Simulation summary

Q: What does rigid-ion Morse (force field) give for orthorhombic BaSrZr<sub>2</sub>O<sub>6</sub> (space group Amm2) (remark: doubtful)?
A: The lowest optical-branch frequency at the BZ center (negative for an imaginary mode) is 75.86 cm^-1.

Task: estimate the PET-MAD-S 1.6+D3(BJ) (machine-learned potential) result for trigonal InGa<sub>3</sub>Se<sub>3</sub>S (space group P3m1) (+3% uniaxial strain along [1-100]).
Answer: lowest optical-branch frequency at the BZ center (negative for an imaginary mode) 20.10 cm^-1

Q: What does GFN1-xTB (tight binding) give for orthorhombic MoTi<sub>3</sub>V<sub>2</sub>N<sub>6</sub> (space group Pmm2) (remark: doubtful: it relaxed to a cell whose proportions differ from the given one's by over 8%)?
A: The lowest optical-branch frequency at the BZ center (negative for an imaginary mode) is 10.38 cm^-1.

Q: What does SevenNet-0 (machine-learned potential) give for hexagonal NbCu (space group P-6m2)?
A: The lowest optical-branch frequency at the BZ center (negative for an imaginary mode) is 83.93 cm^-1.

Q: What does r2SCAN meta-GGA give for Ni2AsBr (space group P-4m2, no. 115)?
A: The lowest optical-branch frequency at the BZ center (negative for an imaginary mode) is 100.1 cm^-1.

Task: estimate the DFT (PBEsol) result for hexagonal Ge<sub>3</sub>Si (space group P-6m2) (+1.5% uniaxial strain along [0001]).
Answer: lowest optical-branch frequency at the BZ center (negative for an imaginary mode) 51.52 cm^-1

Q: What does MACE-MPA-0 (machine-learned potential) give for Pd5TlSe (space group P4/mmm) (on the lattice of Pd5CaSe)?
A: The lowest optical-branch frequency at the BZ center (negative for an imaginary mode) is 65.28 cm^-1.

Task: estimate the PET-OMat-S (machine-learned potential) result for MnNbP2 (space group P-3m1).
Answer: lowest optical-branch frequency at the BZ center (negative for an imaginary mode) 188.6 cm^-1

Q: What does r2SCAN meta-GGA give for YIn4N5 (space group I4/mmm) (remark: doubtful)?
A: The lowest optical-branch frequency at the BZ center (negative for an imaginary mode) is 84.84 cm^-1.

Task: estimate the revPBE+D3(BJ) result for BaB6 (space group Pm-3m) (+3% biaxial strain in the (111) plane).
Answer: lowest optical-branch frequency at the BZ center (negative for an imaginary mode) 168.8 cm^-1

Task: estimate the revPBE result for orthorhombic RbOH (space group Cmcm) (+2% biaxial strain in the (001) plane, other dimensions held) (remark: doubtful: it relaxed to a cell whose proportions differ from the given one's by over 8%).
Answer: lowest optical-branch frequency at the BZ center (negative for an imaginary mode) 48.09 cm^-1

Q: What does DFT (PBE) give for orthorhombic SnSiO<sub>4</sub> (space group Cmmm)?
A: The lowest optical-branch frequency at the BZ center (negative for an imaginary mode) is 142.2 cm^-1, the average ε<sub>∞</sub> is 4.152 and the orientationally averaged refractive index in the long-wavelength limit is 2.038.

Task: estimate the GFN1-xTB (tight binding) result for hexagonal-diamond Ge (space group P6<sub>3</sub>/mmc) (-3% biaxial strain in the (0001) plane).
Answer: lowest optical-branch frequency at the BZ center (negative for an imaginary mode) 44.54 cm^-1

Q: What does DFT (PBEsol) give for hexagonal SrGa<sub>2</sub> (space group P6/mmm) (+1.6% uniaxial strain along [1-100], other dimensions held)?
A: The lowest optical-branch frequency at the BZ center (negative for an imaginary mode) is 70.35 cm^-1.

Task: estimate the PET-OMat-S (machine-learned potential) result for monoclinic Ge<sub>2</sub>SnN<sub>4</sub> (space group Pm).
Answer: lowest optical-branch frequency at the BZ center (negative for an imaginary mode) -60.18 cm^-1

Q: What does MACE-MPA-0 (machine-learned potential) give for monoclinic Pt<sub>2</sub>PdNiSi<sub>4</sub> (space group Pm)?
A: The lowest optical-branch frequency at the BZ center (negative for an imaginary mode) is 56.84 cm^-1.

Q: What does DFT (PBE) give for tetragonal Ba<sub>2</sub>ZrSnO<sub>6</sub> (space group P4/mmm)?
A: The lowest optical-branch frequency at the BZ center (negative for an imaginary mode) is 79.60 cm^-1.

Task: estimate the PET-MAD-S 1.6+D3(BJ) (machine-learned potential) result for Janus SnSSe (space group P3m1) (-1.5% biaxial strain in the (0001) plane).
Answer: lowest optical-branch frequency at the BZ center (negative for an imaginary mode) 141.9 cm^-1

Q: What does DFT (PBEsol) give for half-Heusler NiZnSb?
A: The lowest optical-branch frequency at the BZ center (negative for an imaginary mode) is 145.7 cm^-1.

Q: What does DFT (PBEsol) give for rhombohedral NaNCO (space group R3m)?
A: The lowest optical-branch frequency at the BZ center (negative for an imaginary mode) is 116.8 cm^-1, the average ε<sub>∞</sub> is 2.202, the orientationally averaged refractive index in the long-wavelength limit is 1.484 and the birefringence Δn (n<sub>e</sub> − n<sub>o</sub>) is 0.262.
Experiment gives it a refractive index of 1.389 (F5_1 type, at 589 nm, in the basal plane).

Q: What does CHGNet 0.3.0 (machine-learned potential) give for GeSiO4 (space group Pmn21) (+4.5% shear strain between [001] and [100])?
A: The lowest optical-branch frequency at the BZ center (negative for an imaginary mode) is 158.4 cm^-1.

Q: What does DFT (PBEsol) give for hcp Ag (space group P6<sub>3</sub>/mmc) (+3% biaxial strain in the (0001) plane)?
A: The lowest optical-branch frequency at the BZ center (negative for an imaginary mode) is 79.98 cm^-1.

Task: estimate the DFT (PBEsol) result for SnZnTe2 (space group R-3m).
Answer: lowest optical-branch frequency at the BZ center (negative for an imaginary mode) 60.35 cm^-1

Q: What does DFT (PBEsol) give for trigonal BaBeSe<sub>2</sub> (space group P3m1)?
A: The lowest optical-branch frequency at the BZ center (negative for an imaginary mode) is 31.50 cm^-1.

Q: What does DFT (PBEsol) give for tetragonal PbZrO<sub>2</sub>Se (space group P4/mmm) (at 2.5 GPa)?
A: The lowest optical-branch frequency at the BZ center (negative for an imaginary mode) is -201.6 cm^-1.

Task: estimate the PET-OMat-S (machine-learned potential) result for fluorite-type CoSi<sub>2</sub> (space group Fm-3m) (+2% biaxial strain in the (001) plane).
Answer: lowest optical-branch frequency at the BZ center (negative for an imaginary mode) 286.2 cm^-1

Q: What does SevenNet-0 (machine-learned potential) give for monoclinic Pt<sub>8</sub>GeSi<sub>7</sub> (space group Pm)?
A: The lowest optical-branch frequency at the BZ center (negative for an imaginary mode) is -28.22 cm^-1.

Task: estimate the PBE+D3(BJ) result for rhombohedral CdCl<sub>2</sub> (space group R-3m) (-1% biaxial strain in the (0001) plane).
Answer: lowest optical-branch frequency at the BZ center (negative for an imaginary mode) 127.6 cm^-1, average ε<sub>∞</sub> 3.479, orientationally averaged refractive index in the long-wavelength limit 1.865 and birefringence Δn (n<sub>e</sub> − n<sub>o</sub>) -0.158
Experiment gives unstrained CdCl2 (R-3m) a refractive index of 1.714 (at 589 nm, least principal value).

Task: estimate the PBE+D3(BJ) result for trigonal GaScO<sub>3</sub> (space group P3m1) (on the lattice of AlScO3).
Answer: lowest optical-branch frequency at the BZ center (negative for an imaginary mode) 94.69 cm^-1, average ε<sub>∞</sub> 4.442, orientationally averaged refractive index in the long-wavelength limit 2.108 and birefringence Δn (n<sub>e</sub> − n<sub>o</sub>) -0.127

Task: estimate the PET-OMat-S (machine-learned potential) result for In4Ga3N6As (space group R3m).
Answer: lowest optical-branch frequency at the BZ center (negative for an imaginary mode) 18.43 cm^-1

Task: estimate the MACE-MPA-0 (machine-learned potential) result for wurtzite SiGe (space group P63mc).
Answer: lowest optical-branch frequency at the BZ center (negative for an imaginary mode) 91.36 cm^-1

Q: What does DFT (PBEsol) give for rhombohedral Al<sub>4</sub>PAs<sub>3</sub> (space group R3m)?
A: The lowest optical-branch frequency at the BZ center (negative for an imaginary mode) is 58.81 cm^-1, the average ε<sub>∞</sub> is 9.222 and the orientationally averaged refractive index in the long-wavelength limit is 3.037.